Computed values

Crystal	Space group	System	Theory	Remark	Result
reactant complex of the gas-phase ligand exchange Pt(acac)2 + Zn(C2H5)2 → Pt(C2H5)(acac) + Zn(C2H5)(acac)	-	singlet; acac: acetylacetonate	PW6B95-D3(BJ)//ωB97X-D3(BJ)	not checked against measurements	relative enthalpy at 298 K (vs. separated reactants) -53.4 kJ mol⁻¹
corundum (Al2O3)	-	Ru incorporated on the Al sublattice, -1 charge state, excluding phonon scattering by free carriers, isotropic average	PBEsol (partly with r2SCAN force constants) + T-matrix and Boltzmann transport	the same calculation in r2SCAN missed its lab check on dopants that give free carriers; the defect's scattering is probably a little low	critical defect concentration for a 10% drop in κL at 300 K 2.7e+19 cm⁻³; critical defect concentration for a 50% drop in κL at 300 K 4.6e+20 cm⁻³
HfZrO4	#2	S incorporated on the O sublattice, at the 2i position of the ordered alloy, a site surrounded by 1 Hf, 2 Zr and 1 O atoms at 2.20 Å on average	r2SCAN meta-GGA	this charge state isn't settled	minimum S–Hf interatomic distance in charge state -2 2.37 Å; Δr(S) from the lattice site, q = -2 1.17 Å
the gas-phase reaction Rh(iPr-amd)(CO)2 → Rh(iPr-amd)(CO) + CO	-	iPr-amd: N,N'-diisopropylacetamidinato	a collision-limit estimate on ωB97M-V//PBE0-D3(BJ)	not checked against measurements	log10 of an upper bound on the high-pressure rate constant in s⁻¹ at 200 °C -3.9; log10 of an upper bound on the high-pressure rate constant in s⁻¹ at 300 °C -0.1; log10 of an upper bound on the high-pressure rate constant in s⁻¹ at 400 °C 2.7
isolated Cr⁰–Pd⁰ atom pair	-	lowest state found, E(AB) − E(A) − E(B)	scalar-relativistic PBE0	not checked against measurements	pair potential V(r) at r = 0.25 Å 11220.3 eV; pair potential V(r) at r = 0.3 Å 7263.5 eV; pair potential V(r) at r = 0.35 Å 4875.1 eV; pair potential V(r) at r = 0.4 Å 3401.1 eV; pair potential V(r) at r = 0.45 Å 2439.1 eV; pair potential V(r) at r = 0.5 Å 1796.5 eV
amorphous InGaZnO_x (In/Ga/Zn molar ratio 4/1/1)	-	O atom (of a hydroxyl; neighbours Ga at 1.96 Å (which has 4 O), In at 2.28 Å (5 O), In at 2.35 Å (5 O); H at 0.972 Å; 0.97 Å from the defect) at interstitial H (charge +1; as a hydroxyl; nearest metals Ga at 2.4 Å, In at 2.7 Å, In at 2.7 Å, Ga at 2.9 Å and Ga at 3.1 Å)	HSE06 on r2SCAN geometries	such values missed their lab check; a learned potential made the glass	¹⁷O quadrupole coupling C_Q (eQV_zz/h) -6.11 MHz; quadrupolar asymmetry parameter ηQ 0.81
amorphous In-Ga-Zn oxide (In:Ga:Zn = 4:2:3)	-	O atom (bonded to 2 In, 1 Ga and 1 Zn; 2.28 Å from the defect) at an O vacancy holding one H (charge -1; as H on metal; the missing O was bonded to 2 In and 2 Zn; nearest metals Zn at 1.8 Å, Zn at 1.9 Å, In at 2.1 Å, In at 2.5 Å and Zn at 3.6 Å)	r2SCAN meta-GGA	not checked against measurements; a learned potential made the glass; it may ionize in a larger cell; metals trap two of the electrons, and in HSE06 such forms are almost never as stable as charge +1; without the cell's charged background, about 0.2 eV higher per unit of positive charge; with the core hole its sign may differ	initial-state ΔBE(O 1s) vs. the O mean in the defect-free film 0.07 eV; O 1s BE shift (initial state only, same atom, defective minus pristine) 0.29 eV
aqueous conversion of [Ce(C2H4NO2)2(H2O)5]⁺ (tricapped trigonal prismatic, doublet, ligand bound by 2 amine N and 2 carboxyl O) to [Ce(C2H4NO2)2(H2O)6]⁺ (capped square antiprismatic, doublet, ligand bound by 1 amine N and 2 carboxyl O)	-	balanced by liquid water; ligand, in any protonation state: glycinate	LC-ωPBE-D3(BJ)/SMD//B3LYP-D4 with no outer waters	not checked against measurements	change in standard Gibbs free energy at 25 °C 15.2 kJ mol⁻¹
clean Mo(110) vs. SiOCH modelled as methylated a-SiO2 with 2.8 Si-CH3/nm² and 1.4 OH/nm²	-	initial uptake of MoCl5 after the inhibitor pyridine (100 Pa; a layer with a one-molecule gap in each cell wherever it stays), at 10 Pa precursor	transition-state theory on optB88-vdW//r2SCAN+rVV10 (no better than guessing on published processes)	r2SCAN+rVV10 missed its lab check on sticking probabilities; first steps on ideal surfaces, not a film's selectivity; one patch of a glass that a learned potential made; the slab may have a lower form; this approach missed its lab check on selectivity; uptake on Mo(110) may be too high	log10[uptake rate on Mo(110) / uptake rate on SiOCH] at 250 °C 2.3; log10[uptake rate on Mo(110) / uptake rate on SiOCH] at 400 °C 2.8
Cu	#225	tin impurity atom on the (111) facet, Sn substituting for a mid-terrace surface Cu atom on unreconstructed vicinal (332), close-packed B-type steps (triangular microfacet), terrace width 11.7 Å, one Sn per 7.6 Å of step	GGA-PBEsol	converged only to about 0.04 eV	ΔΦ relative to the clean surface -0.06 eV
one Rh atom on free-standing pristine monolayer 1T-SnS2	-	at the transition state for passing through	r2SCAN+rVV10	-	d⊥ from the sheet mid-plane 0.21 Å; QTAIM charge of Rh -0.21 e; atomic moment of rhodium by Hirshfeld analysis 0.40 μ_B; net magnetic moment (spin) 1 μ_B; minimum Rh–S distance 2.12 Å; minimum Rh–Sn distance 2.42 Å
polar orthorhombic (Pca21) ZrO2 with Ba on 3.12% of the cation sites and compensating vacancies on 1.56% of the O sites	-	(001) film at -1% biaxial strain, one quasi-random Zr31BaO63 cell, single domain, axis 1 the long one and 3 along the polarization as counted from fluorite	GGA-PBEsol	not checked against measurements	elastic constant C11 378 GPa; elastic constant C22 342 GPa; elastic constant C33 353 GPa; elastic constant C23 121 GPa; elastic constant C13 118 GPa; elastic constant C12 156 GPa